First-principles data

| compound | space group | method | remark | result |
|---|---|---|---|---|
| Mg1 Pt1 Sc1 | #62 | DFT-PBEsol | without LO-TO splitting | top optical phonon 307 cm-1 |
| In3Al3As5Sb | P3m1 | B3LYP | - | calculated widest gap near the Fermi level 1.288 eV; calculated gap between filled and empty levels 1.288 eV |